{"formula": "Nb2RuAl3(10-10) surface", "sg": "#194", "case": "4.5 Å thin film", "xc": "r2SCAN", "surface energy [J/m²]": 2.0}
{"formula": "Nb2Ni3", "sg": "#12", "xc": "PBEsol", "density of states within about 0.4 eV of the Fermi level [states/eV per atom]": 0.999}
{"formula": "LaPd2Rh2Hg", "sg": "Imm2", "xc": "LDA (VWN)", "density of states within about 0.4 eV of the Fermi level [states/eV per atom]": 1.018}
{"formula": "CaMnFeSi2", "sg": "#119", "case": "Ge_Si, doped with 25% germanium", "xc": "HSEsol", "density of states within about 0.4 eV of the Fermi level [states/eV per atom]": 0.344, "spin polarisation near the Fermi level [%]": -5.56, "net spin moment of the cell [μB]": 13.61, "largest spin moment on one atom [μB]": 3.924}
{"formula": "LaIn6", "sg": "P4/nbm", "xc": "PBEsol", "volume [Å³ per atom]": 26}
{"formula": "PdNiF2(11-20) surface", "sg": "#166", "case": "5.7 Å thin film", "xc": "r2SCAN", "density of states within about 0.2 eV of the Fermi level [states/eV per atom]": 0.642, "spin polarisation near the Fermi level [%]": -43.39, "largest spin moment on one atom [μB]": 1.678}
{"formula": "Al4NPAs2", "sg": "#25", "case": "C_N, 1/4 substitution", "xc": "HSE06", "remark": "doubtful: it includes the strain energy of another functional's geometry", "substitution energy [eV]": 2.7}
{"formula": "Sc4FeCo3(100) surface", "sg": "#139", "case": "4.3 Å thin film", "xc": "PBEsol+SOC", "computed band gap [eV]": 0.0}
{"formula": "CdSnAsSb", "sg": "#160", "case": "In_Cd, 1/7 substitution", "xc": "r2SCAN", "remark": "doubtful", "substitution energy [eV]": 0.0}
{"formula": "Cd3Se2Te", "sg": "#43", "case": "S_Se (site 2 of 3), 1/8 substitution", "xc": "r2SCAN", "lattice constant a [Å]": 8.845, "lattice constant b [Å]": 26.54, "lattice constant c [Å]": 12.49, "mean distance from the doped site to its 4 nearest neighbours [Å]": 2.568, "change in volume per atom [%]": -1.029}
{"formula": "Lu2Ga2B4O11N", "sg": "#1", "xc": "HISS", "computed widest gap near the Fermi level [eV]": 4.279, "computed gap between filled and empty levels [eV]": 4.279, "largest spin moment on one atom [μB]": 0.520}
{"formula": "CdIn8", "sg": "I4/mmm", "xc": "SevenNet-0 (machine-learned potential)", "formation energy [eV per atom]": 0.0}
{"formula": "Hf4NbC2N3", "sg": "#8", "xc": "r2SCAN", "lattice constant a [Å]": 10.19, "lattice constant b [Å]": 4.536, "lattice constant c [Å]": 7.196}
{"formula": "monoclinic gadolinia", "sg": "#12", "case": "Ba_Gd (site 2 of 3), 1/12 substitution", "xc": "r2SCAN", "net spin moment of the cell [μB]": 76, "largest spin moment on one atom [μB]": 6.917}
{"formula": "SrGeN2", "sg": "#122", "case": "neutral V_Sr, supercell of 32 atoms", "xc": "r2SCAN", "mean outward shift of the defect site's first shell of neighbours [Å]": 0.043, "largest shift of a host atom [Å]": 0.397}
{"formula": "WPt2Ge3", "sg": "Pmc21", "case": "(010) surface, 9.3 Å film", "xc": "r2SCAN", "density of states within about 0.2 eV of the Fermi level [states/eV per atom]": 0.620}
{"formula": "SnTe2", "sg": "P-3m1", "case": "neutral Te-on-Sn antisite, 27-atom cell", "xc": "r2SCAN+D3(BJ)", "density of states within about 0.4 eV of the Fermi level [states/eV per atom]": 0.486}
{"formula": "BaSb2AlGaO7", "sg": "R3", "xc": "PBE0", "computed band gap [eV]": 5.2}
{"formula": "Rh2S3", "sg": "Pbcn", "xc": "HSE06", "computed smallest direct gap [eV]": 1.173, "experimental value": "band gap 0.8 eV (orthorhombic, thermal gap)"}
{"formula": "Mg6YAg4", "sg": "P-6m2", "xc": "r2SCAN", "lattice constant a [Å]": 8.560, "lattice constant c [Å]": 3.670}
{"formula": "Ta2Ru3Pd3", "sg": "#47", "case": "Zn_Pd (next to 2 Pd, 6 Ru and 4 Ta), 1/12 substitution", "xc": "r2SCAN", "substitution energy [eV]": 0.1}
{"formula": "stannite-type MgCu2SnSe4", "case": "neutral V_Se, vs. pure elements, 32 atoms/cell", "xc": "HSE06", "remark": "doubtful: it includes the strain energy of another functional's geometry", "formation energy [eV]": 1.7}
{"formula": "MgInBr3(010) surface", "sg": "#62", "case": "5.9 Å thin film", "xc": "HSE06", "surface energy [J/m²]": 0.1}
{"formula": "Ag15In4Sb", "sg": "#123", "case": "neutral V_In (site 2 of 2), vs. pure elements, 40 atoms/cell", "xc": "PBEsol", "formation energy [eV]": 1.1}
{"formula": "MgGa2S2Se2", "sg": "P1", "xc": "PBEsol", "hole mass (harmonic mean over directions) [m_e]": 0.777}
{"formula": "Ba5As2", "sg": "#15", "xc": "r2SCAN", "formation energy [eV per atom]": -0.9}
{"formula": "TaMn2Ge(110) surface", "sg": "#225", "case": "10.4 Å thin film", "xc": "rMS-RPBEl", "computed band gap [eV]": 0.0}
{"formula": "Sr2PtAl(11-20) surface", "sg": "#160", "case": "10.8 Å thin film", "xc": "HSE06", "work function [eV]": 2.9}
{"formula": "ScPt5Zn4(110) surface", "sg": "#123", "case": "8.2 Å thin film", "xc": "HSEsol", "work function [eV]": 4.4}
{"formula": "Cu3Sn", "sg": "#139", "case": "Ni_Cu (site 2 of 2), 1/24 substitution", "xc": "r2SCAN", "lattice constant a [Å]": 3.865, "lattice constant c [Å]": 7.455, "mean distance from the doped site to its 12 nearest neighbours [Å]": 2.689, "change in volume per atom [%]": -0.723}
{"formula": "PtPd3Se8", "sg": "#12", "case": "neutral V_Pd (site 2 of 2), supercell of 36 atoms", "xc": "r2SCAN", "density of states within about 0.4 eV of the Fermi level [states/eV per atom]": 0.328}
{"formula": "MgCd4Se2Te3", "sg": "R3m", "xc": "LDA", "electron effective mass [electron masses]": 0.07}